## quartz (silicon(IV) oxide) in P3_221, (F_{O} + Sn_{Si}) complex, charge 0, spin 1/2, about C1 symmetry, nucleus: O with 2 Si at 1.62 to 1.63 Å, 2.75 Å from the atom with the most spin
r2SCAN on HSE06 geometries results
quadrupole coupling eQVzz/h of ¹⁷O: -5.08 MHz
net spin on the atom (in its Voronoi cell): 0.088 electrons

## o-hafnium(IV) oxide in Pca2_1, (H_{i} + O_{i}) complex, charge 0, spin 1/2, about C1 symmetry, nucleus: O with 1 O at 2.05 Å and 3 Hf at 2.09 to 2.22 Å, 2.05 Å from the atom with the most spin
r2SCAN on HSE06 geometries results
remark: this charge is never the stable one; the electron may be partly the host's own
quadrupole coupling eQVzz/h of ¹⁷O: -5.36 MHz
net spin on the atom (in its Voronoi cell): 0.412 electrons